Calculated properties

With HSE06, we obtain for Cs4IP (No. 12) a theoretical energy band gap of 0.44 eV.
With DD-RSH-CAM+SOC, we obtain for NbO4Rh (No. 109) a theoretical energy band gap of 3.19 eV.
With HSE06, we obtain for RuIrCuAl3 (P2/m) a theoretical energy band gap of 0.00 eV.
Calculations on CHf3N3Ta (No. 221) (on the lattice of Hf3ZrCN3) with r2SCAN yield a theoretical energy band gap of 0.00 eV.
Calculations on Al3MnRh2 (No. 123) (+1.5% biaxial strain in the (001) plane, other dimensions held) with HISS (remark: doubtful: the cell isn't fully relaxed) yield a theoretical energy band gap of 0.00 eV.
Calculations on Al2InZn2 (No. 139) with HSE06 yield a theoretical energy band gap of 0.00 eV.
Calculations on CMo2Si (No. 25) with HSE06 yield a theoretical energy band gap of 0.00 eV.
With DD-r2SCANH, we obtain for Ga2Se6Zn3 (No. 146) (+2% uniaxial strain along [0001], other dimensions held) a theoretical energy band gap of 2.58 eV.
With PBE0, we obtain for Al2AsPSe8 (No. 5) a theoretical energy band gap of 2.05 eV.
Calculations on Nb2O8Pd3 (No. 2) with HSE06 yield a theoretical energy band gap of 2.14 eV.
Calculations on CaO3Pb (No. 148) (on the lattice of CaSnO3) with HSE06 yield a theoretical energy band gap of 3.44 eV.
Calculations on CNbSiTi (No. 164) with HSE06 yield a theoretical energy band gap of 0.00 eV.
With M11, we obtain for Mg2Ge2PBi3 (C2) (+2.25% shear strain between [001] and [010]) (remark: doubtful) a theoretical energy band gap of 3.77 eV.
Calculations on PS2ScSe2 (No. 5) with r2SCAN yield a theoretical energy band gap of 1.27 eV.
With DD-r2SCANH, we obtain for Ge4PdPt3Zr4 (No. 215) a theoretical energy band gap of 1.33 eV.
Calculations on Hf2N2S (No. 164) (+2.25% uniaxial strain along [0001], other dimensions held) with N12 yield a theoretical energy band gap of 0.84 eV.